At the rev-vdW-DF2 level, the band of the O-H stretch of OH bonded to Hf and Ti (one mode per cell) at the reacting site after the step Hf-O-H* + TiCl4 → Hf-O-TiCl3* + HCl (earlier: HfCl4 binds at O-H and loses Cl as HCl, then H2O replaces the grafted group's Cl with OH, releasing HCl (three times)) on OH-terminated α-cristobalite SiO<sub>2</sub>(101) with 4.9 single Si-OH groups per nm² (in-plane cell area of 1.6 nm²) (remark: not checked against measurements; the product may have lower forms) shows an infrared intensity (per cell, field normal to the surface) of 4.3 km/mol.